Calculated properties

* arsenic nitride in C2/m, No. 12: r²SCAN+rVV10 B/G ratio 1.40, speed of longitudinal sound waves 3.14 km/s, transverse acoustic velocity 1.90 km/s, average elastic wave velocity vm 2.10 km/s, ΘD 219 K, κL,min 0.47 W/m·K